Computed values

Formula & Space group & Case & Method & Result \\
\hline
hexagonal CuTiGe & P63mc & (11-20) face, 8.1 Å film & r²SCAN & density of states within about 0.2 eV of the Fermi level 0.682 states/eV per atom \\
CuPdBiSe3 & P212121 & (001) surface, 13.3 Å film & HSE & mean distance to the nearest neighbour 2.453 Å; distance between the film's outermost nuclei 11.42 Å; shortest distance between two atoms 2.335 Å \\
trigonal GdYPd6In & P3m1 & - & GGA-PBEsol & density 10.01 g/cm³; mean distance to the nearest neighbour 2.667 Å; lattice constant a 5.659 Å; lattice constant c 5.977 Å; mean distance from Gd to its 15 nearest neighbours 3.215 Å; mean distance from Y to its 15 nearest neighbours 3.214 Å \\
hexagonal Ta4Co3 & P6/mmm & - & r²SCAN & density of states within about 0.4 eV of the Fermi level 1.001 states/eV per atom \\
orthorhombic Ca5Au2Sn & Fmmm & Pt at the Au position, 1 in 8 & r2SCAN+SOC & density of states within about 0.4 eV of the Fermi level 0.595 states/eV per atom \\
tetragonal TiW2Al5 & P4/mmm & neutral Al-on-W antisite (next to 12 Al), 32-atom cell & r²SCAN & mean outward shift of the defect site's first shell of neighbours -0.008 Å; largest shift of a host atom 0.034 Å \\
AgAl5Se8 & P-42m & - & WC & calculated band gap 1.21 eV \\
Ti3MoN2 & C2/m & (110) surface, 11.3 Å film & HSE & density of states within about 0.2 eV of the Fermi level 0.442 states/eV per atom \\